First-principles data

Crystal	Case	Theory	Remark	net spin magnetization summed over all Cd sites [electrons]	net spin magnetization summed over all In sites [electrons]	net spin magnetization summed over all O sites [electrons]
bixbyite indium oxide	Cd on the In site (Cd<sub>In</sub>), charge +1, spin 1, on the In site with 6 O at a mean 2.19 Å, about C2 symmetry	DD-PBE0 on HSE06 geometries	a lower, rearranged state exists	0.07	-0.05	1.98